First-principles data

At the SevenNet-l3i5 (machine-learned potential) level, a (010)-oriented surface of monoclinic CsRbIn₂O₂ (#8) (3.6-Å-thick slab) (remark: doubtful: the cells may differ in a second way, such as a distortion that only some of them made, so their differences needn't come from the stated change) shows a specific surface energy of 0.1 J/m^2.